We ran HSE06 on K5H4Cl (R-3m) and found that its calculated E<sub>gap</sub> is 4.7 eV.

We ran DSH on C<sub>23</sub>H<sub>12</sub>F<sub>3</sub>NO<sub>6</sub>S<sub>4</sub> (P-1, triclinic) and found that its calculated E<sub>gap</sub> is 2.9 eV.